Simulation summary

formula & space group & case & method & remark & result \\
\hline
Mo$_{2}$WSTe$_{5}$ & Cm, #8 & - & r2SCAN+rVV10 & - & E$_{f}$ -0.35 eV per atom \\
Ga$_{3}$RuZn$_{2}$ & R$\bar{3}$m, #166 & - & HSE12 & - & computed band gap 0.00 eV \\
SnBa$_{2}$O$_{4}$ & Fddd, #70 & - & HSE06 & without LO-TO splitting & maximum zone-center phonon frequency (no LO-TO splitting) 675 cm^-1 \\
MgSbSeSI & C2/m & - & r2SCAN+SOC & - & E$_{f}$ -0.88 eV per atom \\
Na2GeTeO6 & R-3 & - & CAM-B3LYP+SOC & - & bulk elastic modulus 187 GPa \\
Ga3AlP2Sb2 & Cmm2 & +4.5% uniaxial strain along [001], other dimensions held & rVV10+SOC & - & E$_{strained}$ − E$_{unstrained}$ 14.15 meV per atom; tension-positive uniaxial stress 3.864 GPa \\
BiLaO$_{2}$Te & I4mm, #107 & keeping the LaYO$_{2}$Te lattice & sX-LDA & - & computed E$_{g}$^dir 1.899 eV \\
TiKF$_{2}$BrCl & I4/mmm, #139 & - & BLYP & doubtful: it includes the strain energy of another functional's geometry & mixing energy relative to KTiF$_{2}$Cl$_{2}$ and KTiF$_{2}$Br$_{2}$ in the P4/mmm structure 3.051 meV per atom \\
GaCu$_{2}$Ti & Fm$\bar{3}$m, #225 & - & r2SCAN & - & mean atomic volume 13.2 Å³/atom \\
SnInSr & P6$_{3}$mc, #186 & keeping the SrHgSn lattice & PBEsol & - & D(E) averaged from about 0.2 eV below to about 0.2 eV above E$_{F}$ 0.788 states/eV per atom \\
ZnO & - & biaxial ε$_{∥}$ = -2%, (10$\bar{1}$0) plane & PBEsol & - & lowest Γ-point phonon frequency excluding acoustic modes (imaginary reported as negative) 84.48 cm^-1 \\
ordered MgS$_{0.5}$Te$_{0.5}$ & P3m1, #156 & -2% uniaxial strain parallel to [0001] & HSE06 & without LO-TO splitting & maximum zone-center phonon frequency (no LO-TO splitting) 374 cm^-1 \\
V$_{2}$MoC$_{2}$ & R$\bar{3}$m, #166 & keeping the ZrV$_{2}$C$_{2}$ lattice & r2SCAN & - & D(E) averaged from about 0.2 eV below to about 0.2 eV above E$_{F}$ 0.819 states/eV per atom \\
Ca$_{2}$CO$_{4}$ & Pnma, #62 & keeping the Ca$_{2}$SiO$_{4}$ lattice & r2SCAN & - & ⟨d$_{NN}$⟩ 1.683 angstrom; mean bond length between the C site and its 4 nearest neighbours 1.428 angstrom \\
IrNaTe$_{2}$ & R3m, #160 & - & PET-MAD-S 1.6 (machine-learned potential) & - & elastic modulus C$_{44}$ 5.26 GPa; isotropic Poisson ratio (VRH) 0.368 \\
IrCdNaH$_{6}$ & F$\bar{4}$3m, #216 & under 2.5 GPa & PET-OMat-S (machine-learned potential) & - & lowest Γ-point phonon frequency excluding acoustic modes (imaginary reported as negative) 69.43 cm^-1 \\
Al$_{3}$CuCo$_{2}$ & C2/m, #12 & - & r2SCAN & - & net magnetization 0.27 Bohr magnetons per atom \\
CuAu & C2/m, #12 & - & AM05 & - & D(E) averaged from about 0.4 eV below to about 0.4 eV above E$_{F}$ 0.292 states/eV per atom \\
NiV$_{2}$In$_{3}$Se$_{6}$ & P$\bar{6}$2m, #189 & - & LDA & - & D(E) averaged from about 0.4 eV below to about 0.4 eV above E$_{F}$ 0.863 states/eV per atom; largest atomic spin magnetic moment 0.000 Bohr magnetons; spin polarization P close to the Fermi level 20.80 % \\
AuLa$_{2}$Ge & Amm2, #38 & - & rMS-RPBEl & - & E$_{f}$ -0.87 eV per atom \\
Na$_{2}$GeBrCl$_{3}$ & Amm2, #38 & - & RPA@r2SCAN & - & E$_{f}$ -1.49 eV per atom \\
TlHgAs$_{3}$O$_{6}$ & R3, #146 & - & PBEsol & - & elastic modulus C$_{13}$ 15.39 GPa; elastic modulus C$_{33}$ 63.99 GPa; elastic modulus C$_{44}$ 9.28 GPa; isotropic Poisson ratio (VRH) 0.327; aggregate compressional wave velocity V$_{P}$ 2.708 km s⁻¹; polycrystalline shear wave velocity 1.374 km s⁻¹ \\
Sn$_{2}$AuSb & R3m, #160 & - & PET-OMAD-S (machine-learned potential) & - & bulk elastic modulus 61 GPa \\
AlWMo & Fmm2, #42 & - & r2SCAN+SOC & - & D(E) averaged from about 0.2 eV below to about 0.2 eV above E$_{F}$ 0.729 states/eV per atom \\
CdNaCs$_{2}$F$_{6}$ & Fm$\bar{3}$m, #225 & biaxial ε$_{∥}$ = +2.4%, (001) plane & rSCAN & - & D(E) averaged from about 0.2 eV below to about 0.2 eV above E$_{F}$ 0.877 states/eV per atom \\
Ca3SeC3 & P-6m2 & -2.25% uniaxial strain along [0001] & SevenNet-l3i5 (machine-learned potential) & without LO-TO splitting & maximum zone-center phonon frequency (no LO-TO splitting) 1758 cm^-1 \\
LaSeO3F & P-1 & -4.5% uniaxial strain along [001], other dimensions held & GW (G₀W₀@r2SCAN) & - & computed band gap 6.93 eV \\
InCaGe & C2/m, #12 & - & PBEsol & - & aggregate compressional wave velocity V$_{P}$ 3.826 km s⁻¹; polycrystalline shear wave velocity 2.012 km s⁻¹; θ$_{D}$ from the mean sound velocity 233.0 K \\
ordered Cd$_{0.2}$Zn$_{0.8}$Se$_{0.8}$Te$_{0.2}$ & R3m, #160 & under 1 GPa & HSE06 & - & computed E$_{g}$^dir 0.695 eV \\
Hg3S2Te & I-4m2 & - & PBEsol & doubtful: two programs disagree under PBEsol & E$_{f}$ -0.14 eV per atom \\
AuBaGe$_{3}$ & I4mm, #107 & - & MS-B86bl & - & computed band gap 0.00 eV \\
LaZn2Ge2 & P-3m1 & - & LDA & - & E$_{f}$ -0.37 eV per atom \\